Relaxed structures from a DFT study of the reaction SnH3* + H* → SnH2* + H2(g) (elimination from an adsorbed fragment; the group's H leaves with the other site's H) at the two atoms of one dimer (Ge-SnH3 and Ge-H) on otherwise H-covered Ge(001)-2×1

They can include metastable forms and reference structures, such as a clean host or a free molecule. Learned potentials proposed many of the starting structures, and made any amorphous part.

A slab (Ge112H48Sn), relaxed in r2SCAN+rVV10 with the first 64 atoms held:
161
Lattice="16.001 0 0 0 16.001 0 0 0 25" pbc="T T F"
H 2 0.829 6
H 6 0.829 6
H 10.001 0.829 6
H 14.001 0.829 6
H 2 3.171 6
H 6 3.171 6
H 10.001 3.171 6
H 14.001 3.171 6
H 2 4.829 6
H 6 4.829 6
H 10.001 4.829 6
H 14.001 4.829 6
H 2 7.171 6
H 6 7.171 6
H 10.001 7.171 6
H 14.001 7.171 6
H 2 8.83 6
H 6 8.83 6
H 10.001 8.83 6
H 14.001 8.83 6
H 2 11.172 6
H 6 11.172 6
H 10.001 11.172 6
H 14.001 11.172 6
H 2 12.83 6
H 6 12.83 6
H 10.001 12.83 6
H 14.001 12.83 6
H 2 15.172 6
H 6 15.172 6
H 10.001 15.172 6
H 14.001 15.172 6
Ge 2 2 7
Ge 6 2 7
Ge 10.001 2 7
Ge 14.001 2 7
Ge 2 6 7
Ge 6 6 7
Ge 10.001 6 7
Ge 14.001 6 7
Ge 2 10.001 7
Ge 6 10.001 7
Ge 10.001 10.001 7
Ge 14.001 10.001 7
Ge 2 14.001 7
Ge 6 14.001 7
Ge 10.001 14.001 7
Ge 14.001 14.001 7
Ge 0 2 8.414
Ge 4 2 8.414
Ge 8.001 2 8.414
Ge 12.001 2 8.414
Ge 0 6 8.414
Ge 4 6 8.414
Ge 8.001 6 8.414
Ge 12.001 6 8.414
Ge 0 10.001 8.414
Ge 4 10.001 8.414
Ge 8.001 10.001 8.414
Ge 12.001 10.001 8.414
Ge 0 14.001 8.414
Ge 4 14.001 8.414
Ge 8.001 14.001 8.414
Ge 12.001 14.001 8.414
Ge 4.033 0 9.824
Ge 7.97 0 9.824
Ge 12.033 0 9.823
Ge 15.97 0 9.822
Ge 4.028 4 9.821
Ge 7.969 4.002 9.825
Ge 12.03 4.001 9.823
Ge 15.965 4 9.821
Ge 4.027 8 9.821
Ge 7.969 8.001 9.819
Ge 12.043 7.999 9.82
Ge 15.967 8.001 9.822
Ge 4.032 12 9.823
Ge 7.971 11.999 9.827
Ge 12.036 12.002 9.82
Ge 15.969 12 9.823
Ge 1.998 3.997 11.147
Ge 10.003 8.007 11.139
Ge 2.001 11.999 11.149
Ge 2.001 15.999 11.149
Ge 10.002 0.003 11.15
Ge 9.997 4.006 11.159
Ge 1.998 8 11.15
Ge 10.006 12.007 11.151
Ge 14.003 0 11.319
Ge 5.998 3.994 11.319
Ge 13.997 4 11.319
Ge 5.998 8.003 11.314
Ge 14.006 8.001 11.325
Ge 6 12 11.325
Ge 14 11.999 11.32
Ge 6.002 15.999 11.324
Ge 1.999 1.998 12.512
Ge 10.005 2.002 12.516
Ge 1.994 5.997 12.51
Ge 10.051 6.025 12.518
Ge 2.001 10 12.514
Ge 10.06 9.997 12.505
Ge 2.001 13.999 12.513
Ge 10.007 14.005 12.516
Ge 6.002 1.999 12.789
Ge 13.998 1.999 12.778
Ge 5.984 6.004 12.773
Ge 13.971 5.994 12.78
Ge 5.993 9.992 12.787
Ge 13.976 10.005 12.782
Ge 6.004 13.999 12.79
Ge 13.999 14.001 12.778
Ge 8.143 10.025 14.038
Ge 0.114 1.998 14.069
Ge 3.88 1.997 14.073
Ge 8.123 2.001 14.076
Ge 11.886 2.009 14.075
Ge 0.096 5.988 14.05
Ge 3.873 5.996 14.083
Ge 8.115 5.983 14.059
Ge 11.892 6.112 14.132
Ge 11.893 9.889 14.127
Ge 0.101 10.007 14.051
Ge 3.876 9.995 14.091
Ge 0.116 13.999 14.069
Ge 3.882 13.998 14.075
Ge 8.126 14.001 14.078
Ge 11.888 13.993 14.075
Ge 9.045 8.024 15.205
Ge 8.764 0.001 15.338
Ge 11.26 0 15.331
Ge 0.742 4.001 15.328
Ge 3.238 3.993 15.338
Ge 8.787 4 15.332
Ge 11.285 4.038 15.309
Ge 0.701 7.995 15.301
Ge 3.19 7.993 15.333
Ge 0.744 11.995 15.329
Ge 3.24 12.002 15.34
Ge 8.792 12.001 15.327
Ge 11.29 11.963 15.308
Ge 0.749 15.999 15.33
Ge 3.244 15.998 15.334
Ge 11.548 7.999 15.763
H 5.862 9.168 16.65
Sn 7.001 7.867 16.729
H 3.779 0 16.777
H 8.227 0.001 16.78
H 11.791 0.003 16.776
H 0.206 4.003 16.77
H 3.772 3.996 16.782
H 8.23 4.031 16.768
H 11.781 3.999 16.767
H 0.182 7.995 16.75
H 3.642 7.976 16.803
H 0.206 11.993 16.77
H 3.774 12.002 16.784
H 8.228 11.956 16.759
H 11.789 12.005 16.765
H 0.213 15.999 16.773
H 6.079 6.445 17.068

A slab (Ge112H48Sn), relaxed in r2SCAN+rVV10 with the first 64 atoms held:
161
Lattice="16.001 0 0 0 16.001 0 0 0 25" pbc="T T F"
H 2 0.829 6
H 6 0.829 6
H 10.001 0.829 6
H 14.001 0.829 6
H 2 3.171 6
H 6 3.171 6
H 10.001 3.171 6
H 14.001 3.171 6
H 2 4.829 6
H 6 4.829 6
H 10.001 4.829 6
H 14.001 4.829 6
H 2 7.171 6
H 6 7.171 6
H 10.001 7.171 6
H 14.001 7.171 6
H 2 8.83 6
H 6 8.83 6
H 10.001 8.83 6
H 14.001 8.83 6
H 2 11.172 6
H 6 11.172 6
H 10.001 11.172 6
H 14.001 11.172 6
H 2 12.83 6
H 6 12.83 6
H 10.001 12.83 6
H 14.001 12.83 6
H 2 15.172 6
H 6 15.172 6
H 10.001 15.172 6
H 14.001 15.172 6
Ge 2 2 7
Ge 6 2 7
Ge 10.001 2 7
Ge 14.001 2 7
Ge 2 6 7
Ge 6 6 7
Ge 10.001 6 7
Ge 14.001 6 7
Ge 2 10.001 7
Ge 6 10.001 7
Ge 10.001 10.001 7
Ge 14.001 10.001 7
Ge 2 14.001 7
Ge 6 14.001 7
Ge 10.001 14.001 7
Ge 14.001 14.001 7
Ge 0 2 8.414
Ge 4 2 8.414
Ge 8.001 2 8.414
Ge 12.001 2 8.414
Ge 0 6 8.414
Ge 4 6 8.414
Ge 8.001 6 8.414
Ge 12.001 6 8.414
Ge 0 10.001 8.414
Ge 4 10.001 8.414
Ge 8.001 10.001 8.414
Ge 12.001 10.001 8.414
Ge 0 14.001 8.414
Ge 4 14.001 8.414
Ge 8.001 14.001 8.414
Ge 12.001 14.001 8.414
Ge 4.032 0 9.822
Ge 7.969 0 9.822
Ge 12.032 0 9.822
Ge 15.97 0 9.822
Ge 4.029 3.999 9.82
Ge 7.968 3.999 9.821
Ge 12.033 3.999 9.821
Ge 15.971 3.999 9.82
Ge 4.033 8 9.824
Ge 7.975 8.001 9.828
Ge 12.026 8 9.828
Ge 15.968 8.001 9.824
Ge 4.029 12.002 9.82
Ge 7.968 12.002 9.821
Ge 12.033 12.002 9.821
Ge 15.971 12.002 9.82
Ge 2 0 11.149
Ge 10 0 11.148
Ge 2 4 11.15
Ge 10.001 3.996 11.145
Ge 2 8 11.15
Ge 2 12.001 11.15
Ge 10 12.005 11.145
Ge 10 8 11.171
Ge 6 0 11.32
Ge 14.001 0 11.32
Ge 5.998 3.997 11.315
Ge 14.003 3.997 11.315
Ge 6.003 8.001 11.324
Ge 13.998 8 11.324
Ge 5.998 12.004 11.315
Ge 14.003 12.004 11.315
Ge 2 2 12.513
Ge 10 1.999 12.509
Ge 1.999 6 12.513
Ge 10 5.99 12.525
Ge 2 10.001 12.513
Ge 10.001 10.011 12.525
Ge 2 14.001 12.513
Ge 10 14.002 12.509
Ge 5.999 2 12.782
Ge 14.001 2 12.782
Ge 5.993 5.993 12.779
Ge 14.006 5.993 12.78
Ge 5.993 10.008 12.779
Ge 14.007 10.008 12.78
Ge 5.999 14.001 12.782
Ge 14.001 14.001 12.782
Ge 0.118 2 14.073
Ge 3.882 2 14.073
Ge 8.119 1.996 14.069
Ge 11.881 1.995 14.069
Ge 0.119 5.999 14.073
Ge 3.88 5.999 14.073
Ge 8.106 5.97 14.075
Ge 11.893 5.971 14.076
Ge 0.119 10.002 14.073
Ge 3.88 10.002 14.073
Ge 8.106 10.031 14.075
Ge 11.894 10.031 14.075
Ge 0.117 14.001 14.072
Ge 3.882 14.001 14.073
Ge 8.119 14.006 14.07
Ge 11.881 14.005 14.069
Ge 0.752 0 15.333
Ge 3.247 0 15.333
Ge 8.753 0 15.333
Ge 11.247 0 15.333
Ge 0.752 3.999 15.334
Ge 3.247 3.999 15.334
Ge 8.753 3.984 15.346
Ge 11.248 3.984 15.345
Ge 0.751 8.001 15.333
Ge 3.248 8 15.333
Ge 8.724 8.001 15.278
Ge 11.281 8.001 15.283
Ge 0.752 12.002 15.335
Ge 3.247 12.001 15.335
Ge 8.753 12.017 15.345
Ge 11.248 12.017 15.345
H 0.216 -0.001 16.775
H 3.783 0 16.776
H 8.214 0 16.774
H 11.786 0 16.774
H 0.216 3.998 16.776
H 3.783 4 16.776
H 8.214 3.983 16.787
H 11.785 3.984 16.786
H 0.214 8 16.775
H 3.784 8.001 16.775
H 0.215 12.002 16.776
H 3.783 12.003 16.777
H 8.214 12.016 16.786
H 11.786 12.019 16.787
Sn 9.996 8.008 17.569
H 9.999 6.588 18.529
H 10 9.418 18.545
